First-principles data

At the HSE level, In on Cd's site in HgCd2Se3 in Cc (site 4a at 0.5 0.08 0.5) shows an E(1+/0) - E_VBM of 0.94 eV and a donor ionization energy (1+/0) of 0.00 eV.
According to r2SCAN with HSE06 band edges, a strontium vacancy defect (Vac_{Sr}) in SrCa3Ge2 in Pmc2_1 (in the growth that favours it most) (remark: further charges may be stable) has a ΔH_f (E_F = E_VBM + E_g/2) of 1.47 eV.
According to r2SCAN with HSE06 band edges, the barium self-interstitial (Ba_{i}) in BaZrN2 in P4/nmm (remark: further charges may be stable) has an E(2+/1+) - E_VBM of 2.05 eV, an E_CBM - E(2+/1+) of 0.02 eV and a donor ionization energy (1+/0) of 0.00 eV.
According to r2SCAN with HSE06 band edges, Zn on Au's site in ZnAu2F8 in P21/c (remark: further charges may be stable) has a no-phonon line energy for electron trapping by the defect in charge state 0 of 1.63 eV, an E_rel (e⁻ capture at q = 0) of 0.56 eV, a mean energy of the phonons coupled to electron capture by a center of charge 0 of 60 meV, a lower bound on the HR factor for electron capture at charge 0 of 9.4, a classical nonradiative multiphonon (NMP) barrier for electron capture in charge state 0 of 0.50 eV and a luminescence peak if a centre of charge 0 captures an electron radiatively of 1.06 eV.